- alpha-Al$_2$O$_3$ [R$\bar{3}$c, rhombohedral], complex of carbon substituting for aluminum and lanthanum substituting for aluminum, in its lowest form at each charge: r2SCAN (remark: the supercell may bias an open shell's anisotropy; not checked against measurements) lowest diagonal component of the elastic dipole tensor in its principal axes, for charge state +2 and a Fermi level at the valence band edge (positive if it swells the crystal) 19.0 eV, intermediate principal value of the force dipole tensor (elastic dipole, positive for dilation of the crystal) in the +2 charge state, E$_F$ at the valence band top 28.6 eV, elastic dipole tensor, max. principal value (q = +2, E$_F$ at VBM, > 0 for expansion) 44.8 eV
- 3C-SiC [F-43m], interstitial Pd, in the lowest form on its migration path: PBEsol (remark: not checked against measurements) lowest diagonal component of the elastic dipole tensor in its principal axes, for charge state +1 and a Fermi level at the valence band edge (positive if it swells the crystal) 19.4 eV, intermediate principal value of the force dipole tensor (elastic dipole, positive for dilation of the crystal) in the +1 charge state, E$_F$ at the valence band top 22.8 eV, elastic dipole tensor, max. principal value (q = +1, E$_F$ at VBM, > 0 for expansion) 34.1 eV
- monoclinic HfO2 [P21/c], Ba on Hf's site next to Nb on Hf's site, in its lowest form at each charge: DD-r2SCAN (remark: not checked against measurements) lowest diagonal component of the elastic dipole tensor in its principal axes, for charge state -1 and a Fermi level at the valence band edge (positive if it swells the crystal) 12.8 eV, intermediate principal value of the force dipole tensor (elastic dipole, positive for dilation of the crystal) in the -1 charge state, E$_F$ at the valence band top 23.9 eV, elastic dipole tensor, max. principal value (q = -1, E$_F$ at VBM, > 0 for expansion) 32.3 eV